{"formula": "Ti₈Si₂C₃N", "sg": "Cm", "case": "+3% shear, axes [001] and [010]", "xc": "PET-OMat-S (machine-learned potential)", "E_strained − E_unstrained [meV per atom]": 4.837, "shear stress σ_s [GPa]": 4.079}
{"formula": "purple plague (AuAl₂)", "sg": "Fm3̄m", "xc": "LDA (VWN)", "calculated band gap [eV]": 0.0, "measured": "band gap 0 eV (a metal, no gap)"}